Simulation summary

r²SCAN on HSE06 geometries run on C (#227), substitutional In impurity (InC), charge +1, spin 1, about C3v symmetry, nucleus: C with 3 C at 1.48 to 1.50 Å and 1 In at 1.93 Å, with the most spin, mean of 3 alike finished: N↑ − N↓ in the atom's Voronoi cell = 0.318 electrons
r²SCAN run on tungsten on the gallium site with added hydrogen near the interface of a-HfO2 on a-InGaZnO4, 1.4 Å into the amorphous InGaZnO4 from interface 1 (remark: one site in one model; one charge is only metastable; the glass itself may hold the carrier; includes a wider rearrangement of the stack; an unsure charge correction; not checked against measurements) finished: trap energy ET − EV for the +4/+2 transition, with respect to the a-InGaZnO4 valence band = 2.14 eV
rev-vdW-DF2 run on substitutional Sn at a top-layer Si site of the Si-terminated ZrSi2(021) surface, axes c < a < b finished: height of Sn relative to the top atomic plane of the clean surface = 0.46 Å, Sn displacement from the ideal lattice site = 0.47 Å, distance between Sn and the closest Si atom = 2.70 Å, distance between Sn and the closest Zr atom = 3.07 Å, Bader charge on Sn = -0.37 e, maximum host-atom displacement = 0.11 Å
r²SCAN+rVV10 run on hydroxylated α-cristobalite SiO2(101) (single silanols, 4.9 OH/nm²), reaction O-H* + Ta(NtBu)(NMe2)3 → O-Ta(NtBu)(NMe2)2* + HNMe2 (first ligand exchange), 1.63 nm² cell finished: saddle-point distance R(H···N) of the bond formed in the reaction = 1.31 Å, saddle-point distance R(Ta···O) of the bond formed in the reaction = 3.59 Å, saddle-point distance R(O···H) of the bond broken in the reaction = 1.19 Å, saddle-point distance R(Ta···N) of the bond broken in the reaction = 2.09 Å, saddle-point imaginary-mode frequency (lower bound) = 500 cm⁻¹
HSE06 on r²SCAN geometries run on a-GaZnO (Ga:Zn = 1:5), Zn atom (bonded to 4 O; 2.64 Å from the defect) at interstitial H (charge +1; as a hydroxyl; nearest metals Zn at 2.6 Å, Zn at 2.6 Å, Zn at 2.7 Å, Zn at 3.1 Å and Ga at 3.4 Å) (remark: such values missed their lab check; a learned potential made the glass; includes a lasting rearrangement of the glass) finished: C_Q (e²qQ/h) of ⁶⁷Zn = 29.3 MHz
r²SCAN on HSE06 geometries run on bixbyite In2O3 (#206), pair made of substitutional Al on the In site and substitutional N on the O site (AlIn–NO), charge 0, spin 1/2, on the In site with 6 O at a mean 2.18 Å, about C1 symmetry, nucleus: In with 5 O at 2.14 to 2.29 Å and 1 N at 2.22 Å, 2.22 Å from the atom with the most spin finished: indium-115 quadrupole coupling constant eQV_zz/h = 101 MHz, N↑ − N↓ in the atom's Voronoi cell = -0.006 electrons
PBEsol on HSE06 geometries run on hexagonal La2O3, pair made of substitutional F on the O site and substitutional Ge on the La site (FO–GeLa), charge -1, spin 1/2, on the O site with 4 La at a mean 2.39 Å, about C1 symmetry, nucleus: O with 1 Ge at 1.93 Å and 3 La at 2.37 to 2.56 Å, 1.93 Å from the atom with the most spin (remark: this charge is never the stable one) finished: ¹⁷O Fermi contact term = -3.54 MHz, electron–nuclear dipolar coupling constant T for ¹⁷O (A∥ = A_iso + 2T) = -9.45 MHz, CQ(¹⁷O) = -2.47 MHz, N↑ − N↓ in the atom's Voronoi cell = 0.071 electrons
r²SCAN run on a-InZnO (In:Zn = 1:3), Zn atom (bonded to 4 O; to 5 O without the defect; 3.90 Å from the defect) at an O vacancy (charge +2; the missing O was bonded to 2 In and 1 Zn; nearest metals In at 2.4 Å, In at 2.4 Å, Zn at 2.7 Å, Zn at 3.0 Å and Zn at 3.4 Å) (remark: such values missed their lab check; a learned potential made the glass) finished: C_Q (e²qQ/h) of ⁶⁷Zn = -14.4 MHz, ηQ = 0.41
r²SCAN run on zinc-blende ZnS, Ag_i diffusion, path: the lowest for long-range travel, charge +1 (remark: an unconfirmed saddle; not checked against measurements) finished: E_mig = 0.27 eV
RPBE//rev-vdW-DF2 run on reaction Hf(N(CH3)2)(NH2)(Cp)* + H* → Hf(NH2)(Cp)* + HN(CH3)2* on Hf/N-terminated HfN(100) (remark: this method puts whole depositions too far uphill) finished: ΔrE for separately adsorbed species = 0.80 eV
r²SCAN+rVV10 run on ZrO2:Er (Pca2₁, 6.25% cation-site substitution, 1.56% of O sites vacant for charge balance), (111) film at -2% biaxial strain, one quasi-random Zr30Er2O63 cell, uniform polarization reversal with oxygen crossing the cation planes, through Pbcm (remark: not checked against measurements) finished: ΔEsw (switching barrier) = 119.5 meV per formula unit, energy difference between the reversed and initial states at fixed dopant positions = 7.0 meV per formula unit, Ps = ΔP/2 along the c axis = 65.6 μC/cm2, Ps along the film normal = 39.1 μC/cm2
ωB97M-V/SMD//B3LYP-D4 with no outer waters run on aqueous [Ru(C3H4N2)3(H2O)3]³⁺, octahedral, doublet, ligand bound by 3 ring N, protonated at ring N ×3; ligand, in any protonation state: imidazole finished: highest occupied orbital eigenvalue εH = -9.423 eV, orbital energy of the possibly diffuse LUMO = -1.742 eV, continuum solvation free energy ΔG_solv = -1531.0 kJ mol⁻¹, dipole moment relative to the centre of mass = 8.93 D
rev-vdW-DF2//r²SCAN+rVV10 run on clean (110) surface of Mo, reaction AlMe2(OiPr) → AlMe(OiPr)* + Me* (dissociative adsorption), 1.12 nm² cell (remark: r2SCAN+rVV10 missed its lab check on barriers; a higher saddle may lie on the way; the saddle covers only a later part of the step; the saddle covers only part of the step) finished: reverse barrier height Eb,rev = 0.27 eV
PBE0-D3(BJ)//ωB97X-D3(BJ) run on gas-phase oxidative addition Rh(C2H4)Cp + H2S → RhH(C2H4)Cp(SH) (remark: the same calculation in ωB97M-V missed its lab check on transition metals' reaction enthalpies) finished: reaction enthalpy ΔHr (298 K) = -122.6 kJ mol⁻¹
r²SCAN ΔSCF on r²SCAN+rVV10 geometries run on bare, unpassivated (-111) surface of the monoclinic polymorph of ZrO2, N atom (bonded to 3 H, and to Zr of the surface; donating an H bond to O) of intact adsorbed NH3, coverage 0.75 per nm² (remark: its lab check passed, but had no case like this) finished: N 1s core ionization energy (relative to the vacuum level of the surface with no adsorbate, calibrated using one experimental peak) = 405.48 eV
rev-vdW-DF2 run on β-Si3N4(0001) with 6.0 NH2 and 6.0 NH per nm², band of the C-C stretch of CH2 bonded to C and Ru (mixed with the C-C stretch of CH3 bonded to C; the lower in wavenumber of 2 such; one mode per cell) at the reacting site after the step Ru(dmbd)(CO)3 → Ru(dmbd)(CO)2* + CO (dmbd = 2,3-dimethylbutadiene), 1.5 nm² cell (remark: not checked against measurements; the product may have lower forms) finished: IIR per cell (E ⊥ surface) = 0.1 km/mol